DFT results

Compound, Space group, Case, Method, Remark, Result
Pt2 Sn1 Ta1 Te8, P2/m, -, AM05, -, density of states within about 0.4 eV of the Fermi level 0.558 states/eV per atom
MoSSe, -, sheet, r2SCAN, -, lattice constant a 3.250 Å; mean distance to the nearest neighbour 2.451 Å; height between the outermost atoms 3.206 Å
O4 Pd1 Y2, I4/mmm, -, PBE+U, -, density of states within about 0.2 eV of the Fermi level 0.254 states/eV per atom
Ge2 Hf1 O6 Zr1, P4/mmm, -, PBE, doubtful, hole mass (harmonic mean over directions) 1.766 m_e
Hf2AgIn, P4mm, -, PBE, doubtful: it includes the strain energy of another functional's geometry, formation energy -0.1 eV per atom
Hf1 Mn2 O9 Sr3, P-3m1, -, PBE+U, -, largest spin moment on one atom 3.030 μB
VPbPCl, -, sheet, BLYP, doubtful, work function 3.3 eV
Al4 Ca1 Pb1 Te8, P422, -, PET-MAD-S 1.6 (machine-learned potential), without LO-TO splitting, highest zone-center phonon 364 cm⁻¹
SrZn2N2, P-3m1, -, SevenNet-0 (machine-learned potential), -, volume 14 Å³ per atom
SnGe6Si, Cm, "+3% biaxial strain in the (001) plane, other dimensions held", GFN1-xTB (tight binding), -, "density of states within about 0.2 eV of the Fermi level 0.062 states/eV per atom; energy relative to the unstrained cell 19.98 meV/atom; mean in-plane stress, positive in tension 3.937 GPa"
Ba1 Nb1 Sb2, I4/mmm, -, PBEsol, -, elastic constant C44 32.19 GPa; Poisson's ratio (Hill average) 0.281; longitudinal speed of sound in a polycrystal 3.818 km/s; transverse speed of sound in a polycrystal 2.108 km/s; elastic Debye temperature 227.8 K
B1 zirconium nitride, -, "+3% uniaxial strain along [111], other dimensions held", PBE, -, "density of states within about 0.2 eV of the Fermi level 0.343 states/eV per atom; mean Fermi velocity 9.767 10⁵ m/s; energy relative to the unstrained cell 13.72 meV/atom; uniaxial stress, positive in tension 11.51 GPa"